Simulation summary

Task: estimate the r²SCAN result for Hf$_{4}$CuS$_{8}$ [F$\bar{4}$3m].
Answer: bulk modulus 70 GPa